Simulation summary

Nb5Ir4Rh in P4/mmm, (101) surface, 8.4 Å film by optB88-vdW => workfunction 4.04 eV
BaGeOsO6 in P312, neutral Cu interstitial, 27-atom cell, from the pure elements by r²SCAN => E_f 0.24 eV
CaAs2(010) surface in Pnma, #62, 3.8 Å thick film by r²SCAN => average nearest-neighbor distance 2.503 Å, geometric slab thickness excluding atomic radii 2.340 Å, separation of the closest pair of atoms 2.332 Å
Y2NiZn in Fm-3m, #225 by vdW-DF2 => polycrystalline Poisson's ratio ν (Hill average) 0.304
Ru6Pt(11-20) surface in R-3m, #166, 5.4 Å thick film by GGA-PBEsol => DOS near E_F (about ±0.2 eV) 1.337 states/eV per atom
Fe2GaSi in P4/mmm, #123, As incorporated on the Si sublattice, substituted fraction x = 1/8 by BEEF-vdW (remark: doubtful) => DOS near E_F (about ±0.4 eV) 0.792 states/eV per atom, total spin magnetic moment of the cell 0.003 μB, highest spin moment of any atom 0.000 μB
BaSi2-type strontium digermanide, neutral vacancy on the Ge sublattice (site 2 of 3), supercell size: 24 atoms, chemical potential limit: Ge-rich by r²SCAN => E_f 1.13 eV
beta-gallium(II) sulfide, Zn incorporated on the S sublattice, doped with 25% zinc by r²SCAN+rVV10 => calculated energy gap between occupied and unoccupied states 0.000 eV